[self-consistent phonons (a learned potential corrected by r²SCAN, on DFT's structure as the potential relaxed it when warm)] Li5BO4 in Pmmn, temperature: 300: static frequency of the softest supercell mode at 300 K from SCPH with an r2SCAN-corrected MLIP = 117 cm⁻¹, static frequency of the softest cell-doubling mode at 300 K (SCPH, r2SCAN-corrected potential) = 117 cm⁻¹, lowest static optical phonon frequency at Γ (SCPH, r²SCAN-corrected potential, 300 K) = 166 cm⁻¹, SCPH anharmonicity parameter σ at T = 300 K with quantum nuclear motion, using an interatomic potential corrected to the r2SCAN level = 0.26, volume at 300 K from SCPH with an r2SCAN-corrected machine-learned potential = 8.12 Å³ per atom, vibrational contribution to the free energy at 300 K by SCPH with an interatomic potential corrected to the r2SCAN level = 81.9 meV atom⁻¹